| crystal | space group | system | method | remark | result | experiment |
|---|---|---|---|---|---|---|
| trigonal TiHf2C3 | P-3m1 | substitutional Mn on the Ti site, 1 out of 4 | PBE | - | density of states within about 0.4 eV of the Fermi level 0.166 states/eV per atom; spin polarisation near the Fermi level -3.49 %; net spin moment of the cell 2.67 μB; largest spin moment on one atom 2.372 μB | - |
| rhombohedral Cu2SeBr | R3m | substitutional S on the Br site, 1 out of 7 | PBE+D3(BJ) | - | density of states within about 0.4 eV of the Fermi level 0.563 states/eV per atom | - |
| monoclinic ordered W0.875Mo0.125 | C2/m | substitutional Ta on the W site (site 3 of 4), 1 out of 21 | r2SCAN | - | density of states within about 0.4 eV of the Fermi level 0.426 states/eV per atom | - |
| trigonal ordered HfSe0.5Te1.5 | P3m1 | - | PBE+D3(BJ) | - | density of states within about 0.4 eV of the Fermi level 0.410 states/eV per atom | - |
| hexagonal VMoS2Se2 | P-6m2 | neutral Mo-on-vanadium antisite defect, periodic cell with 24 atoms | LDA | doubtful | density of states within about 0.4 eV of the Fermi level 0.370 states/eV per atom | - |
| tetragonal InNa3 | I4/mmm | - | LDA | - | density of states within about 0.4 eV of the Fermi level 0.484 states/eV per atom | - |
| rhombohedral ZnSiSb2 | R3m | neutral Si-on-Sb antisite defect (next to 1 Si and 3 Zn), periodic cell with 28 atoms | PBE | - | density of states within about 0.4 eV of the Fermi level 0.251 states/eV per atom | - |
| epsilon-dititanium nitride | - | - | revPBE | - | density of states within about 0.4 eV of the Fermi level 0.523 states/eV per atom | - |
| orthorhombic NbW2TiSi4 | Pmm2 | neutral Ti-on-W antisite defect (next to 4 Nb, 6 Si and 2 W), periodic cell with 32 atoms | r2SCAN | - | density of states within about 0.4 eV of the Fermi level 0.410 states/eV per atom | - |
| CsCl-type SiRu | Pm-3m | neutral Ru vacancy, 32-atom cell | PBEsol | - | density of states within about 0.4 eV of the Fermi level 0.212 states/eV per atom | - |
| TaMoN | P4/nmm | P substituting for N, 1 in 8 | LDA | - | density of states within about 0.4 eV of the Fermi level 0.283 states/eV per atom | - |
| orthorhombic ordered W0.5Mo0.5Si2 | Cmmm | - | r2SCAN | - | density of states within about 0.4 eV of the Fermi level 0.093 states/eV per atom | - |
| tetragonal Nb2TaTiC4 | P4mm | substitutional W on the Nb site (site 2 of 2), 1 out of 8 | PBEsol | - | density of states within about 0.4 eV of the Fermi level 0.334 states/eV per atom | - |
| delta-molybdenum mononitride | P63mc | neutral H interstitial, periodic cell with 32 atoms | PBE | - | density of states within about 0.4 eV of the Fermi level 0.393 states/eV per atom | - |
| trigonal Zr3HfCN3 | P3m1 | substitutional B on the C site, 1 out of 4 | optB88-vdW | - | density of states within about 0.4 eV of the Fermi level 0.277 states/eV per atom | - |
| ZrTi5 | P-6m2 | - | PBEsol | - | density of states within about 0.4 eV of the Fermi level 1.205 states/eV per atom | - |
| B2 MoTa | - | - | LDA | doubtful | density of states within about 0.4 eV of the Fermi level 0.662 states/eV per atom | - |
| TiPtSe4 | P-3m1 | S substituting for Se (next to 3 Ti), 1 in 16 | PBE+D3(BJ) | - | density of states within about 0.4 eV of the Fermi level 0.317 states/eV per atom | - |
| rhombohedral ordered Sn0.25Si0.25Ge0.5 | R3m | substitutional B on the Si site, 25% B doping | LDA | - | density of states within about 0.4 eV of the Fermi level 0.154 states/eV per atom | - |
| NbW2CrP2 | P4mm | Hf substituting for Nb, 1 in 4 | LDA | - | density of states within about 0.4 eV of the Fermi level 0.561 states/eV per atom | - |
| trigonal ordered ZrS1.5Te0.5 | P3m1 | neutral S monovacancy (site 1 of 3), periodic cell with 24 atoms | r²SCAN+D3(BJ)-ATM+SOC | - | density of states within about 0.4 eV of the Fermi level 0.355 states/eV per atom | - |
| Ti3WC2 | Ima2 | - | PBE | - | density of states within about 0.4 eV of the Fermi level 0.692 states/eV per atom | - |
| 1T-platinum diselenide | P-3m1 | neutral Li interstitial, biaxial ε∥ = +2.4% on (0001), 27 atoms/cell | rev-vdW-DF2 | - | density of states within about 0.4 eV of the Fermi level 0.311 states/eV per atom | - |
| orthorhombic Al2NP | C222 | substitutional Se on the P site, at a (110) biaxial strain of +0.8% (ordered structure's axes), site fraction 1/8 | PBE+D3(BJ) | - | density of states within about 0.4 eV of the Fermi level 0.061 states/eV per atom | - |
| hexagonal SnMn6YSi3Ge2 | P-6m2 | - | PW91 | - | density of states within about 0.4 eV of the Fermi level 0.561 states/eV per atom; spin polarisation near the Fermi level 9.27 %; largest spin moment on one atom 2.019 μB | - |
| Ir3Al | Pm-3m | neutral Al-on-Ir antisite, 32-atom cell | r2SCAN | - | density of states within about 0.4 eV of the Fermi level 0.875 states/eV per atom | - |
| ordered Hf0.5Zr0.5TaSe4 | - | two-dimensional (2D) nanosheet | PBEsol | doubtful | density of states within about 0.4 eV of the Fermi level 0.406 states/eV per atom | - |
| trigonal CSi3 | P3m1 | neutral Si monovacancy (next to 1 C), periodic cell with 36 atoms | LDA | - | density of states within about 0.4 eV of the Fermi level 0.130 states/eV per atom | - |
| trigonal WSiC2 | P3m1 | - | r2SCAN | - | density of states within about 0.4 eV of the Fermi level 0.369 states/eV per atom | - |
| Pt | Fm-3m | - | r2SCAN | doubtful | density of states within about 0.4 eV of the Fermi level 1.493 states/eV per atom | - |
| Co2SiO4 | Fd-3m | - | PBE | - | density of states within about 0.4 eV of the Fermi level 0.586 states/eV per atom; spin polarisation near the Fermi level -98.52 %; largest spin moment on one atom 2.531 μB | Co2SiO4 (olivine, Pnma): ordered moment 3.37 μB (single crystal, for Co, 2.5 K, Co2 site (x,1/4,z), total moment, single-crystal neutron diffraction) |
| orthorhombic Hf5Ta3Si8 | Pmm2 | - | PBE | - | density of states within about 0.4 eV of the Fermi level 0.493 states/eV per atom | - |